Simulation summary

β-oxygen (R-3m, rhombohedral)
functional: r2SCAN+D3(BJ)+SOC
largest atomic spin magnetic moment: 0.835 μB
largest single-atom μ_orb (magnitude): 0.000 μB

CrBiI6 (C2, monoclinic)
functional: DD-RSH-CAM
largest atomic spin magnetic moment: 3.345 μB

double perovskite CoFeLa2O6 (R-3, rhombohedral)
functional: BLYP
largest atomic spin magnetic moment: 3.546 μB

FeRe3 (P63/mmc, hexagonal)
functional: optPBE-vdW
remark: doubtful
largest atomic spin magnetic moment: 0.605 μB